crystal	system	theory	remark	nuclear quadrupole coupling constant C_Q of ¹⁷O [MHz]
low-density amorphous structure of InGaZnO4 at 4.75 grams per cubic centimetre	O atom (bonded to 3 In at 2.09 to 2.14 Å), defect-free, melt-quenched sample 8	LAK on r2SCAN geometries	such values missed their lab check; a learned potential made the glass	4.96